First-principles data

fluorinated ($\bar{1}$11) facet of m-HfO$_2$ (θ_F = 18.3 nm⁻²), surface Hf atom (bonded to 5 F and 2 O, and to Cl of the adsorbate; 1.0 Å below the adsorbate-free surface's top heavy atom) beside intact adsorbed TaCl5, coverage 0.76 per nm²
functional: r2SCAN+rVV10
remark: the surface is metastable, as it has a lower form; partly dissociated, with a bond stretched by over 18%; a bond of the surface opens
shortest Hf-F bond distance: 1.98 angstrom
maximum Hf–F bond length: 2.22 angstrom
shortest Hf-O bond distance: 2.22 angstrom
maximum Hf–O bond length: 2.59 angstrom
interatomic distance of the Hf-Cl bond (substrate to adsorbate): 2.46 angstrom

amorphous In-Ga-Zn oxide (In:Ga:Zn = 2:1:1), metal with a share of the trapped electrons at an O vacancy holding one H (charge -1; with two electrons trapped on metals)
functional: LAK ΔSCF on r2SCAN geometries
remark: not checked against measurements; a learned potential made the glass; most sites may ionize in a larger cell; some sites aren't minima in HSE06; some sites include a lasting rearrangement of the glass; most sites are probably less stable than at charge +1
Ga 2p binding energy shift scatter (1σ, 21 sites where the selected atom is Ga): 0.26 eV
In 3d binding energy shift scatter (1σ, 33 sites where the selected atom is In): 0.21 eV
Zn 2p binding energy shift scatter (1σ, 5 sites where the selected atom is Zn): 0.26 eV

2H-aluminium nitride, As replacing Al, charge -1, 1 unpaired electron, no free-carrier scattering, 1e20 defects/cm³, averaged over directions
functional: r2SCAN + T-matrix and Boltzmann transport
remark: this method missed its lab check on dopants that give free carriers; the defect's scattering is probably a little low; leaves out scattering by the defect's spin or reorientation
κ$_{lat}$ at 300 K with boundary scattering (L = 20 nm): 25.5 W/(m·K)
κ$_{lat}$ at 300 K with boundary scattering (L = 100 nm): 46.2 W/(m·K)
κ$_{lat}$ at 300 K with boundary scattering (L = 1000 nm): 65.6 W/(m·K)

hydroxylated (111)-oriented MgO slab with 13.1 bridged OH groups per nm², C atom (in C5H7O2, which has no bond to the surface; bonded to H and 2 C) of reacted acetylacetone (enol) (split into C5H7O2 (with no bond to the surface) and H (on O)), coverage 1.09 per nm²
functional: r2SCAN ΔSCF on r2SCAN+rVV10 geometries
remark: other products may be lower
E$_B$(C 1s) (adsorbate-free surface E$_{vac}$ = 0, calibrated to one experimental line): 287.44 eV